Q: What does HSE06 give for a (100) slab of Li₅CuO₄ (C2/m, #12) (film 8.9 angstroms in thickness)?
A: The electron affinity (EA) is 4.09 eV.